Computed values

Within DFT-PBEsol, tetragonal Co8Cu (I4/mmm) is found to have a formation energy of 0.1 eV atom⁻¹. PbZrSe3 (Pnma) was studied in DFT (LDA) (remark: doubtful: it includes the strain energy of another functional's geometry), where its formation energy equals -1.0 eV atom⁻¹. tetragonal PdPtNiGa (P4/nmm) was studied in MACE-MPA-0 (machine-learned potential), where its formation energy equals -0.4 eV atom⁻¹. hexagonal CrWPt6 (P-6m2) was studied in DFT-HSE06, where its formation energy equals -0.3 eV atom⁻¹. Within DFT-r2SCAN, Sn4GeSi3 (Amm2) is found to have a formation energy of 0.1 eV atom⁻¹. Within DFT (LDA), cubic ScLi4Sn (F-43m) (remark: doubtful: it includes the strain energy of another functional's geometry) is found to have a formation energy of -0.2 eV atom⁻¹. Ga4NPAs2 (P-4m2) was studied in DFT-PBEsol, where its formation energy equals -0.2 eV atom⁻¹. Within SevenNet-0 (machine-learned potential), orthorhombic AgCd2AlS4 (Ama2) is found to have a formation energy of -0.6 eV atom⁻¹. LaSc3As4Se4 (Pm) was studied in MACE-MPA-0 (machine-learned potential), where its formation energy equals -1.2 eV atom⁻¹. Within SevenNet-l3i5 (machine-learned potential), cubic potassium fluorogermanate is found to have a formation energy of -2.8 eV atom⁻¹. Measurements on K2GeF6 (P-3m1) find a formation enthalpy of -2603 kJ/mol (298 K). Within MS1, orthorhombic Pb2ZrSnO6 (Pmm2) (remark: doubtful: it includes the strain energy of another functional's geometry) is found to have a formation energy of -2.0 eV atom⁻¹. Within DFT-PBEsol, orthorhombic Zr3Ni3Al2Ga (Amm2) is found to have a formation energy of -0.7 eV atom⁻¹. rhombohedral Fe3Sn2 (R-3m) was studied in DFT-PBEsol, where its formation energy equals -0.1 eV atom⁻¹. trigonal VPtSSe3 (P3m1) was studied in r²SCAN+D3(BJ), where its formation energy equals -0.7 eV atom⁻¹. tetragonal LuGaAl2O6 (P4/mmm) was studied in rev-vdW-DF2, where its formation energy equals -2.6 eV atom⁻¹. Within MACE-MPA-0 (machine-learned potential), cubic Rb2ScRuO6 (Fm-3m) is found to have a formation energy of -1.8 eV atom⁻¹. rhombohedral Rh4Ru (R-3m) was studied in DFT-r2SCAN, where its formation energy equals 0.0 eV atom⁻¹. orthorhombic CoRh2Se2O2 (Imma) was studied in r²SCAN+rVV10 (remark: doubtful: it includes the strain energy of another functional's geometry), where its formation energy equals -0.5 eV atom⁻¹. Within DFT-HSE06, Sr4CuAuAs2 (I4mm) (remark: doubtful: it includes the strain energy of another functional's geometry) is found to have a formation energy of -0.8 eV atom⁻¹. tetragonal Lu2CuO4 (I4/mmm) was studied in MACE-MPA-0 (machine-learned potential), where its formation energy equals -2.9 eV atom⁻¹. Within optPBE-vdW, CdV2O4 (Cmcm) (remark: not the ground state; doubtful: it includes the strain energy of another functional's geometry) is found to have a formation energy of -2.0 eV atom⁻¹. cubic KHgBr3 (Pm-3m) was studied in PET-OMAD-S (machine-learned potential), where its formation energy equals -1.0 eV atom⁻¹. In experiments on KHgBr3 (phase not stated), the formation enthalpy is -550.2 kJ/mol. Ti6SiC2 (P-6) was studied in DFT-r2SCAN, where its formation energy equals -0.6 eV atom⁻¹. Within AM05, rhombohedral PbMgSSe (R-3m) (remark: doubtful: it includes the strain energy of another functional's geometry) is found to have a formation energy of -0.9 eV atom⁻¹. orthorhombic La4In5S13 (Pbam) was studied in DFT-PBEsol, where its formation energy equals -1.3 eV atom⁻¹. Within DFT (LDA), orthorhombic Nb5Sn (Cmmm) is found to have a formation energy of -0.1 eV atom⁻¹. tetragonal GaPd6Te (P4/mmm) was studied in optB88-vdW, where its formation energy equals -0.3 eV atom⁻¹. Within DFT-HSE06, Ba4SbTe2F (I4/mmm) is found to have a formation energy of -2.0 eV atom⁻¹. Within DFT-r2SCAN, BeHgMgS3 (Imm2) is found to have a formation energy of -0.9 eV atom⁻¹. rhombohedral Sc3Ti5N8 (R-3m) was studied in MACE-MPA-0 (machine-learned potential), where its formation energy equals -1.9 eV atom⁻¹. Within rev-vdW-DF2, BaFe2P4O14 (C2/c) (remark: not the ground state; doubtful: it includes the strain energy of another functional's geometry) is found to have a formation energy of -2.2 eV atom⁻¹. trigonal Mg3Pd4Al2 (P-3m1) was studied in optB86b-vdW (remark: doubtful: it includes the strain energy of another functional's geometry), where its formation energy equals -0.7 eV atom⁻¹.